crystal	space group	method	result
Ba1 Si1 Zn1	#194	r2SCAN meta-GGA	field gradient Vzz (Ba) -7.11 ×10²¹ V/m²; field gradient's asymmetry (Ba) 0.00; quadrupole coupling size (Ba) 40.6 MHz; highest NQR line (Ba) 20.3 MHz; field gradient Vzz (Zn) 11.4 ×10²¹ V/m²; field gradient's asymmetry (Zn) 0.00
O6 Sc1 Te1 Y1	#163	r2SCAN meta-GGA	field gradient Vzz (Y) -0.67 ×10²¹ V/m²; field gradient's asymmetry (Y) 0.00; field gradient Vzz (Sc) 2.94 ×10²¹ V/m²; field gradient's asymmetry (Sc) 0.00; quadrupole coupling size (Sc) 15.6 MHz; highest NQR line (Sc) 3.35 MHz